First-principles data

Sc2RhAu (P4/mmm, no. 123) by r2SCAN meta-GGA -> states at Fermi level with spin-orbit coupling 0.53 per eV per atom